DFT results

PBEsol ΔSCF on r²SCAN+rVV10 geometries gives a C atom (in C2H5Al; bonded to 3 H and Al) of the adsorbed product of the step O-AlMe2* + H → O-AlMe(CH2)* + H2 (earlier: AlMe3 monomer binds at O-H and loses Me as CH4) on α-cristobalite SiO2(101) surface with 4.9 single silanol groups per nm² (surface coverage 0.61 nm⁻²) (remark: not checked against measurements; the product may have lower forms) a core-level C 1s binding-energy shift (relative to C bonded to 3 H and Al in gaseous AlMe3) of -0.27 eV.
rev-vdW-DF2 predicts that the reaction Mo(CH2CHCH2)Cp(CO)2* → Mo(CH2CHCH)Cp(CO)2* + H* on Mo(110) precovered with 11.4 H per nm² (slab cell with a surface area of 1.75 nm²) has a C-H distance in the transition state (breaking bond) of 1.56 Å, a magnitude of the transition state's imaginary frequency (rigid slab) of 646 cm-1, a net Bader charge on the adsorbate in the transition state of -2.47 e and a zero-point correction to the forward barrier of -0.09 eV.
r²SCAN ΔSCF on HSE06 geometries predicts that an O atom (bonded to 2 Si at 1.62 to 1.63 Å with an angle of 120°; 2.7 Å from the defect's centre; 5.8 Å into the amorphous SiO2 from the interface) at an O vacancy (charge 0; 5.1 Å into the amorphous SiO2 from the interface) in a stack of Si(111)–SiO2 interface (remark: atoms' shifts narrowly missed their lab check; one small model of the interface) has a core-level O 1s binding-energy shift (relative to the mean line inside the amorphous SiO2 without the defect) of -0.12 eV.
HSE06 on r²SCAN geometries predicts that an O atom (bonded to 1 In and 2 Ga; 2.86 Å from the defect) at an O vacancy holding one H (charge -1; as H on metal; the missing O was bonded to 2 In, 1 Ga and 1 Zn; nearest metals In at 1.5 Å, In at 1.8 Å, In at 2.6 Å, In at 2.8 Å and Ga at 3.4 Å) in amorphous In-Ga-Zn oxide (In:Ga:Zn = 2:3:1) (remark: such values missed their lab check; a learned potential made the glass; metals trap two of the electrons, and in HSE06 such forms are almost never as stable as charge +1) has a quadrupole coupling C_Q of ¹⁷O of 4.87 MHz.
scalar-relativistic r²SCAN gives an isolated system of one neutral selenium atom and one neutral rhenium atom (lowest-energy electronic state found) a highest occupied orbital energy (0.8 Å apart) of -3.44 eV, a highest occupied orbital energy (0.9 Å apart) of -3.60 eV, a highest occupied orbital energy (1 Å apart) of -3.63 eV, a highest occupied orbital energy (1.1 Å apart) of -4.06 eV, a highest occupied orbital energy (1.2 Å apart) of -4.83 eV and a highest occupied orbital energy (1.3 Å apart) of -4.96 eV.
LDA predicts that AlN (wurtzite), Hf content 6.25% of cation sites, compensating cation vacancies 2.08% of cation sites ((0001) layer biaxially strained by 0%, one Al44Hf3N48 quasirandom cell, no configurational averaging) (remark: the same calculation in r2SCAN+rVV10 missed its lab check) has an optical permittivity perpendicular to c of 4.69 and an optical permittivity along c of 4.93.
RPBE at r²SCAN's lattice gives interstitial H in zinc-blende GaP [F-43m] (charge -1, C3v symmetry) a bond length H-Ga (at the defect, 64-site cell, one k-point) of 1.738 Å.
PBEsol predicts that C on the Si site at the Σ11 (113)[1-10] symmetric tilt grain boundary in fluorite CoSi2 (one segregated atom for every 0.94 nm² of boundary) (remark: not checked against measurements; the fracture surfaces are metastable) has a Rice-Wang change in the work of separation per solute atom (negative if embrittling) (solute at its most stable site on either fracture surface) of -0.41 eV.
ωB97M-V//ωB97X-D3(BJ) gives Rh(CO)3(NO)⁺ → CO⁺ + Rh(CO)2(NO) (gas phase) (remark: not checked against measurements; far from the other functionals) a dissociation energy at 0 K of 7.76 eV.
harmonic transition-state theory on r²SCAN+rVV10//rev-vdW-DF2 predicts that CH2C(O)CCHCHC* → CHC(O)CCHCHC* + H* on Rh(211) (remark: the same calculation in rev-vdW-DF2 missed its lab check on barriers; the slab's lower magnetic state isn't used) has a log10 of the forward rate constant in s⁻¹ (200 °C) of 6.6, a log10 of the forward rate constant in s⁻¹ (300 °C) of 7.7, a log10 of the forward rate constant in s⁻¹ (400 °C) of 8.6 and a log10 of the backward rate constant in s⁻¹ (300 °C, per site at unit coverages) of 5.4.
HSE06 ΔSCF on r²SCAN+rVV10 geometries gives bare amorphous HfO2 (remark: its lab check passed, but had no case like this; one small patch, and a learned potential made the glass) a core-level O 1s binding energy (interior line, about 5 Å deep, from the vacuum level, calibrated to one measured line) of 535.62 eV.
TASK predicts that AlAs coherently strained to GaAs(001) (interface #1) (remark: the same calculation in HSE06 missed its lab check) has a valence band offset (VBM of GaAs less that of AlAs) of 0.60 eV.
HSE06 gives diffusion of interstitial Ag in Ge (path: the lowest for long-range travel, charge +1) (remark: the same calculation in r2SCAN missed its lab check) a lowest principal value of the saddle's elastic dipole less the ground state's orientation average (positive if it expands the crystal) of -1.5 eV, a middle principal value of the saddle's elastic dipole less the ground state's orientation average (positive if it expands the crystal) of 3.0 eV and a highest principal value of the saddle's elastic dipole less the ground state's orientation average (positive if it expands the crystal) of 3.0 eV.
HSE06 ΔSCF on r²SCAN+rVV10 geometries predicts that a surface As atom (bonded to H, As and 2 Ga; 0.4 Å below the surface's top heavy atom; one of 4 alike) of GaAs(100)-(2×2), ending in As dimers with one H each (remark: its lab check passed, but had no case like this) has a core-level As 3d5/2 binding-energy shift (relative to the substrate's own line) of 0.80 eV.
ωB97M-V/SMD//B3LYP-D4 with no outer waters predicts that Cu(C6H5O2)(H2O)3⁺ (aq) (square pyramidal, doublet, ligand bound by 1 phenolic O and 1 phenolic OH, protonated at coordinated phenolic O; ligand, in any protonation state: catecholate) has a HOMO energy of -8.083 eV, a LUMO energy (may be a diffuse state) of -0.889 eV, a continuum solvation energy of -322.1 kJ/mol and a dipole moment (about the center of mass) of 12.53 D.
r²SCAN+rVV10 gives the reaction Si-CH3 + H2O → Si-OH + CH4 of one molecule with one Si-CH3 bond in organosilicate glass (SiCOH) with one methyl group to each Si (modelled as Si22C22O33H66) (at one 1.84 Å bond picked as typical, with the attacked Si bonded to 3 O and 1 C, and the leaving C to 3 H and 1 Si at angles of 111°, 111° and 111° to the bond, at the transition state) (remark: the glass is a bond-switching model) a Bader charge of the attacked Si of 3.20 e, a Bader charge of the leaving C of -0.65 e, a Bader charge of the molecule's O of -1.39 e and a Bader charge of the transferred H of 0.54 e.
HSE06 on r²SCAN geometries gives a Zn atom (neighbours O at 1.92, 1.97 and 2.31 Å; H at 1.57 Å; nearest metal Zn at 2.93 Å; 1.57 Å from the defect) at an O vacancy holding one H (charge -1; as H on metal; the missing O was bonded to 1 In, 1 Ga and 1 Zn; nearest metals Zn at 1.8 Å, In at 2.3 Å, Ga at 2.8 Å, Zn at 3.2 Å and Ga at 3.5 Å) in amorphous In-Ga-Zn-O (In:Ga:Zn = 1:3:2) (remark: such values missed their lab check; a learned potential made the glass; metals trap two of the electrons, and in HSE06 such forms are almost never as stable as charge +1; includes a lasting rearrangement of the glass) a quadrupole coupling C_Q of ⁶⁷Zn of 40.5 MHz and a field-gradient asymmetry η of 0.65.
r²SCAN with HSE06 band edges gives a substitutional Fe impurity at the Si site (Fe_Si) in 4H-SiC (Wyckoff position 2b, coordinated by 4 C at an average distance of 1.89 Å, chemical potentials referenced to the elemental phases (Δμ_i = 0)) (remark: not checked against measurements) a formation energy with Fermi level in mid gap of 3.62 eV and a most stable charge with Fermi level in mid gap of -1 e.
HSE06 (partly with r²SCAN force constants) + T-matrix and Boltzmann transport predicts that a W interstitial (W_i) in cubic diamond (C) (electrically neutral, 1x10^20 defects/cc) (remark: the same calculation in r2SCAN missed its lab check; from a small supercell, whose images affect the defect strongly) has a lattice thermal conductivity at 300 K (free paths limited by boundaries to 20 nm) of 58.0 W/(m K), a lattice thermal conductivity at 300 K (free paths limited by boundaries to 100 nm) of 141 W/(m K) and a lattice thermal conductivity at 300 K (free paths limited by boundaries to 1000 nm) of 234 W/(m K).
HSE06 gives a substitutional Mn impurity at the Ta site (Mn_Ta) in B-Ta2O5 a distance from the Mn atom to its nearest neighbour, O (charge -1) of 1.78 Å, a displacement of the Mn atom from the lattice site (charge -1) of 0.14 Å, a distance from the Mn atom to its nearest neighbour, O (charge -2) of 1.82 Å, a displacement of the Mn atom from the lattice site (charge -2) of 0.10 Å, a distance from the Mn atom to its nearest neighbour, O (charge -3) of 2.01 Å and a displacement of the Mn atom from the lattice site (charge -3) of 0.05 Å.
ωB97M-V without VV10//ωB97X-D3(BJ) gives gaseous RhH(chd) (name: (1,3-cyclohexadiene)hydridorhodium) a dipole moment of 2.44 D.
rev-vdW-DF2 gives the reaction Al(CH3)* → Al* + CH3* on Al-terminated Al3Ti(110) a Al-C distance in the transition state (breaking bond) of 2.65 Å, a magnitude of the transition state's imaginary frequency (rigid slab) of 110 cm-1, a net Bader charge on the adsorbate in the transition state of -0.71 e and a zero-point correction to the forward barrier of -0.03 eV.
transition-state theory with Eckart tunneling on ωB97M-V//ωB97X-D3(BJ) gives the gas-phase reaction Al(CH3CH(CH3)O)(CH3)2 + Si(NH2)(OSiH3)3 → Al(CH3)2(NH2) + Si(OSiH3)3(OCH(CH3)2) (second reactant: a molecular model of an amino group on oxide; surface modeled: silicon oxynitride) (remark: not checked against measurements; overstated, as the saddle lies below the reactants) a log10 of the rate constant in cm³ molecule⁻¹ s⁻¹ (100 °C, high-pressure limit) of -10.2, a log10 of the rate constant in cm³ molecule⁻¹ s⁻¹ (200 °C, high-pressure limit) of -10.3, a log10 of the rate constant in cm³ molecule⁻¹ s⁻¹ (300 °C, high-pressure limit) of -11.0 and a log10 of the rate constant in cm³ molecule⁻¹ s⁻¹ (400 °C, high-pressure limit) of -12.0.
rev-vdW-DF2 predicts that the reaction Ti(NH3)(Cp)* → Ti(NH2)(Cp)* + H* on N/Ti-terminated TiN(100) (remark: this method missed its lab check) has an activation barrier from the adsorbed reactant of 0.37 eV.